Simulation summary

When 2H-AuAlO2 (P6_3/mmc) is calculated with DFT (r2SCAN), the volume is 11.1 Å³ per atom.
We ran HSE06+D3 on Br6 Cu2 Te1 (R-3) (uniaxially strained by +2.4% along [1-100]) (remark: doubtful: the cell may not be fully relaxed) and found that its volume is 30.0 Å³ per atom.
We ran hybrid DFT (HSE06) on Cu6 Se6 Te1 (R-3m) and found that its volume is 20.9 Å³ per atom.
When Co1 Ru1 Sc1 Zr1 (P4mm) (-2.4% isotropic strain within the (100) plane) is calculated with PET-OMat-S (machine-learned potential), the volume is 15.9 Å³ per atom.